Computed values

Cl-terminated Si(100)-(2×1) (one Cl per dimer atom), N atom (bonded to 2 Si of the surface) of reacted NF3 (split into N (on Si) and 3 × F (on Si)), coverage 0.85 per nm²
functional: HSE06 ΔSCF on r²SCAN+rVV10 geometries
remark: not checked against measurements; other products may be lower
N 1s CLS relative to N coordinated to 3 F in an isolated NF₃ molecule: -13.22 eV

α-cristobalite SiO2(101) with 4.9 single silanols per nm², N atom (in C8H19MoN2; bonded to C and Mo; accepting an H bond from O; one of 2 alike) of the adsorbed product of the step O-Mo(NtBu)2(NMe2)* → O-MoH(NtBu)2* + MeN=CH2 (earlier: Mo(NtBu)2(NMe2)2 binds at O-H and loses NMe2 as HNMe2), coverage 0.61 per nm²
functional: r²SCAN ΔSCF on r²SCAN+rVV10 geometries
remark: not checked against measurements; the product may have lower forms
core-level N 1s binding-energy shift (relative to N bonded to C and Mo in gaseous Mo(NtBu)2(NMe2)2): 0.85 eV
initial-state part of the N 1s shift (relative to N bonded to C and Mo in gaseous Mo(NtBu)2(NMe2)2): 1.17 eV
final-state (screening) part of the N 1s shift (relative to N bonded to C and Mo in gaseous Mo(NtBu)2(NMe2)2): -0.32 eV

(111) surface of iridium with 25% of its fcc hollows occupied by oxygen in a 2×2 superstructure, N atom (bonded to N and C) of intact adsorbed benzotriazole, coverage 0.98 per nm²
functional: PBEsol ΔSCF on r²SCAN+rVV10 geometries
remark: not checked against measurements
core-level N 1s binding-energy shift (relative to N bonded to N and C in gaseous benzotriazole, after adding the adsorbate-free surface's work function): -0.69 eV

hydroxylated m-HfO₂(-111) with terminal and bridging OH coverages of 2.3 and 2.3 nm⁻², N atom (bonded to 2 C and Hf, and to Hf of the surface) of intact adsorbed HfCp(NMe2)3, coverage 0.76 per nm²
functional: HSE06 ΔSCF on r²SCAN+rVV10 geometries
remark: not checked against measurements
nitrogen 1s binding energy relative to that of N bonded to 2 C and one Hf in cyclopentadienyl tris(dimethylamino)hafnium vapour: 0.92 eV

OH-terminated m-ZrO₂(-111) (4.5 bridging OH nm⁻²), N atom (in C7H12NOZr; bonded to 2 C and Zr, and to Zr of the surface) of the adsorbed product of the step O-Zr(C5H5)(NMe2)2* + H2O → O-Zr(C5H5)(NMe2)(OH)* + HNMe2 (earlier: ZrCp(NMe2)3 binds at O-H and loses NMe2 as HNMe2), coverage 0.75 per nm²
functional: PBEsol ΔSCF on r²SCAN+rVV10 geometries
remark: not checked against measurements; the product may have lower forms
N 1s core-level shift (CLS) referenced to N with 2 C and one Zr as bonded neighbors in an isolated ZrCp(NMe2)3 molecule: -0.29 eV

beta-Si3N4 in P63/m, vacancy of N, charge +1, on the N site with 3 Si at 1.73 Å, atom: N with 3 Si at 1.72 to 1.75 Å, 2.8 Å from the defect
functional: HSE06 ΔSCF on r²SCAN geometries
remark: such values missed their lab check
N 1s BE shift referenced to the same crystallographic site in the pristine host: 0.62 eV
N 1s core-level binding energy shift relative to the average over N sites in the perfect crystal: 0.72 eV

Si2N2O in Cmc21, Sn on Si's site, charge 0, atom: N with 2 Si at 1.70 Å and 1 Sn at 1.97 Å, 2.0 Å from the defect
functional: HSE06 ΔSCF on r²SCAN geometries
remark: such values missed their lab check
N 1s binding energy shift with respect to the pristine bulk: -0.21 eV

pristine MgO (100) facet, N atom (bonded to 2 H and C, and to Mg of the surface) of intact adsorbed aniline, coverage 0.71 per nm²
functional: HSE06 ΔSCF on r²SCAN+rVV10 geometries
remark: not checked against measurements
N 1s CLS vs. N bonded to 2 H and C in gaseous benzenamine: -0.16 eV